Calculated properties

formula	symmetry	method	resistivity temperature coefficient α at 300 K [% per K]	electrical resistivity at 77 K [μΩ-cm]	300 K resistivity of a 8 nm line along the most conductive of the three axes [μΩ-cm]	300 K current-weighted mean free path of conduction electrons [nm]	τ_Drude (300 K) [fs]	electronic thermal conductivity from the Wiedemann–Franz law at 300 K [W/(m·K)]
HfTi7N8	Fm-3m	PBEsol + SOC	0.44	1.3	23	3.9	5.4	41
IrPdB	Fdd2	r2SCAN meta-GGA	0.37	6.4	44	5.0	12	20
YCoC2	Amm2	r2SCAN meta-GGA	0.45	4.6	72	5.3	19	13
hexagonal Sc₃Zr₃IrTe₂	P-62m	PBEsol + SOC	0.35	17	52	2.4	7.0	8.1
MoPt2-type WPt₂	-	PBEsol + SOC	0.36	2.7	13	6.2	9.4	45
orthorhombic YNiGa	Pnma	r2SCAN meta-GGA	0.35	9.2	51	3.7	8.1	15
tetragonal Ti₄MoIr₃	I4/mmm	r2SCAN meta-GGA	0.37	5.3	42	4.9	9.5	22
cubic BaAuGa	P2₁3	r2SCAN meta-GGA	0.34	13	120	10	22	12